L12 TiZn3 (spin polarization neglected) was studied in r²SCAN, where its computed energy gap equals 0.00 eV.

Cd2ZnTe3 [Cc, No. 9] was studied in an optimally tuned hybrid with spin-orbit coupling, where its computed energy gap equals 1.87 eV.

Within HSE06, 6H hexagonal perovskite Ba3SrTa2O9 is found to have a computed energy gap of 5.72 eV.

TlBSe3 [Cc, No. 9] was studied in evGW0, where its computed energy gap equals 2.03 eV.